Calculated properties

With RPBE//rev-vdW-DF2, we obtain for the reaction HfF4* + Si* → HfF3* + SiF* on Si-terminated HfSi(210) (axes b < c < a) (remark: this method puts whole depositions too far uphill) a ΔE_rxn (species adsorbed separately) of 0.91 eV.